Within RPA@r2SCAN, CuAgP in F-43m is found to have an alloy formation enthalpy from the Fm-3m parent compounds Cu2P and Ag2P of 68.49 meV atom⁻¹. Fe2 La2 O3 S2 in I4/mmm, No. 139 was studied in mBEEF, where its magnetic moment equals 0.9 Bohr magnetons per atom. Within PBEsol, Lu3 N4 Ta1 in Cmmm, No. 65 is found to have a mean atomic volume of 12 Å3/atom. Al1 Ga1 In2 Se6 in P1, No. 1 (P = 2 GPa) was studied in r²SCAN, where its softest optical mode frequency at q = 0 (negative if unstable) equals 47.31 1/cm, its direction-averaged optical dielectric constant equals 6.753 and its directionally averaged long-wavelength refractive index equals 2.599. Al2 Ga1 In3 Sb6 in Pmm2, No. 25 was studied in r²SCAN, where its polycrystalline P-wave velocity equals 4.061 km/s, its transverse acoustic velocity vT in polycrystalline form equals 2.292 km/s and its Debye temperature (elastic) equals 238.8 K. Within r²SCAN, Cd3Ir2Ag in P4/mmm is found to have an E_form of 0.2 eV/atom. Within r²SCAN, Br4 Cs2 In1 Na1 in P2/m, No. 10 is found to have a mean atomic volume of 40 Å3/atom. Co1 Zn1 Zr1 in Cmcm, No. 63 (uniaxial [001] strain of +1.6%) was studied in HSE06, where its theoretical E_gap equals 0.0 eV. Within M06-HF, O1 P1 Y1 Zn1 in P4/nmm, No. 129 is found to have a theoretical smallest valence-to-conduction band gap at the same k-point of 5.917 eV. VMoNbS6 in Cm (+1% biaxial strain in the (001) plane) was studied in LDA, where its mean atomic volume equals 17 Å3/atom. V3Cr in Fm-3m was studied in r²SCAN (remark: without LO-TO splitting), where its top zone-centre optical mode equals 298 1/cm. Mg5S4Te in I-4m2 was studied in LDA, where its low-frequency dielectric constant equals 7. Within optPBE-vdW, Al1 Cu6 Ga2 Mg3 in C2/m, No. 12 is found to have a mean density of states in a window of roughly ±0.4 eV centred on EF of 0.271 states/eV per atom and an alloy formation enthalpy from the P4/mmm parent compounds MgCu2Ga and MgCu2Al of 3.716 meV atom⁻¹. Within LDA, Ge1 Zr3 in Pm-3m, No. 221 (remark: doubtful: it includes the strain energy of another functional's geometry) is found to have an E_form of -0.4 eV/atom. Ge3 Se1 Sn2 Te4 in R3m, No. 160 was studied in rVV10, where its directionally averaged hole effective mass (harmonic mean) equals 0.355 m_0. chalcopyrite ZnSnN2 in I-42d (+2% uniaxial strain along [001], other dimensions held) was studied in r²SCAN, where its average nearest-neighbor distance ⟨dNN⟩ equals 2.074 Å, its min. Zn–1NN distance equals 2.071 Å and its distance from Zn to its farthest first-shell neighbor equals 2.071 Å.